{"compound": "K4Ti9Sb6Te6", "space_group": "R-3m", "method": "r2SCAN+rVV10", "V/N [Å³ per atom]": 27}
{"compound": "Na2AgSbS4", "space_group": "I-4", "method": "r2SCAN+rVV10", "V/N [Å³ per atom]": 24}
{"compound": "ArHgXe34", "space_group": "P-6m2, No. 187", "system": "(30-34) surface", "method": "r2SCAN+rVV10", "E_surf [J m⁻²]": 0.1}
{"compound": "Bi6Sn9OSe2", "space_group": "Cm, No. 8", "method": "DFT-r2SCAN", "calculated bandgap [eV]": 0.0}
{"compound": "Hf2InNS2", "space_group": "R-3m, No. 166", "system": "(0001) surface", "method": "DFT-r2SCAN", "E_surf [J m⁻²]": 0.3}
{"compound": "HgCdIn6Ge6Sb2O28", "space_group": "C2/m", "method": "DFT-HSE06", "calculated band gap including spin-orbit coupling [eV]": 2.70}
{"compound": "Bi2BaTe4", "space_group": "Pnma, No. 62", "system": "(100) surface", "method": "r2SCAN+rVV10", "E_surf [J m⁻²]": 0.4}
{"compound": "Bi2Ba5O2", "space_group": "P4/mmm, No. 123", "method": "r2SCAN+rVV10", "V/N [Å³ per atom]": 34}
{"compound": "LuNpO4", "space_group": "I41/amd", "method": "DFT-HSE06", "calculated minimum direct band gap [eV]": 2.68, "density [g/cm^3]": 10.84, "energy relative to the most stable decomposition products [meV per atom]": 63}
{"compound": "Li2ZnSnSe2S2", "space_group": "P21", "method": "DFT-r2SCAN", "modulus of rigidity (G) [GPa]": 18, "Young's modulus [GPa]": 46}
{"compound": "SnLi4", "space_group": "P2_13, No. 198", "method": "r2SCAN+rVV10", "net magnetization [μ_B/atom]": 0.0}
{"compound": "Au2Ta4C3", "space_group": "P-3m1, No. 164", "system": "(0001) surface", "method": "DFT-r2SCAN", "workfunction [eV]": 4.4}
{"compound": "Rb3BO3", "space_group": "P21/c", "method": "DFT-r2SCAN", "heat of formation [eV/atom]": -2.0}
{"compound": "Ru3Nb5O16", "space_group": "P-421m", "method": "DFT-r2SCAN", "modulus of rigidity (G) [GPa]": 96, "Young's modulus [GPa]": 255}
{"compound": "MoTa4C5", "space_group": "I4/m, No. 87", "system": "(310) surface", "method": "DFT-r2SCAN", "remark": "on (310), O next to Ta, H to C and Ta", "DFT-r2SCAN reaction barrier for H2O dissociation from the adsorbed molecular precursor [eV]": 0.21, "transition-state energy E_TS for dissociative adsorption of H2O (r²SCAN) [eV]": -0.44}
{"compound": "rocksalt EuO", "method": "DFT-r2SCAN", "max. atomic moment [μB]": 6.65, "μ_0M_s [T]": 2.53, "abs(P(E_F)) [%]": 84, "energy change from FM to the most stable non-FM ordering [meV per magnetic atom]": 43, "observed": "ordered moment 6.9 μB (rock salt, for Eu), saturation magnetisation 2.4 T (extrapolated to 0 K)"}
{"compound": "ZrO2", "space_group": "P2_1/m, No. 11", "method": "DFT-r2SCAN", "heat of formation [eV/atom]": -3.7, "observed": "ZrO2 (phase not stated): formation enthalpy -1098 kJ/mol (298.15 K)"}
{"compound": "BaSn2Bi", "space_group": "P4/mmm", "system": "(101) surface", "method": "r2SCAN+rVV10", "remark": "perhaps lowered by a distortion", "E_surf [J m⁻²]": 0.4}
{"compound": "W2ZrB3", "space_group": "Cmcm, No. 63", "system": "(130) surface", "method": "DFT-r2SCAN", "workfunction [eV]": 4.2}
{"compound": "KNi4O8", "space_group": "R-3m", "method": "DFT-r2SCAN", "density [g/cm^3]": 3.78, "energy relative to the most stable decomposition products [meV per atom]": 1, "E_coh [eV/atom]": 4.38, "N(E_F) [per eV per atom]": 0.28}
{"compound": "PtTiSi", "space_group": "F-43m, No. 216", "method": "r2SCAN+rVV10", "bulk modulus B [GPa]": 184}
{"compound": "InSc2Cu3O6", "space_group": "P6_3/mcm, No. 193", "method": "DFT-r2SCAN", "bulk modulus B [GPa]": 145}
{"compound": "Ce6TaN8", "space_group": "Fm-3m", "method": "DFT-r2SCAN", "bulk modulus B [GPa]": 123}
{"compound": "LuHf2IrGeAs", "space_group": "Pmmn", "method": "DFT-r2SCAN", "bulk modulus B [GPa]": 129}